Calculated properties

compound; space group; method; volume [Å³ per atom]
Pd8Sn; I4/mmm; r²SCAN; 15.4
Ti4Mo2Ga3C3; C2/c; r²SCAN; 13.3
C16H12N2S2; P2_1/m; r2SCAN+rVV10; 9.7
ZnSnF4; P1; r²SCAN; 14.6